First-principles data

At the PBE+D3 level, gold shows a density of states within about 0.2 eV of the Fermi level of 0.234 states/eV per atom and a mean Fermi velocity of 16.63 10⁵ m/s.
According to PBE+D3(BJ), a sheet of HfVSe2Te2 in Pm (2 layers) has a density of states within about 0.2 eV of the Fermi level of 0.478 states/eV per atom, a spin polarisation near the Fermi level of 62.42 % and a largest spin moment on one atom of 1.449 μB.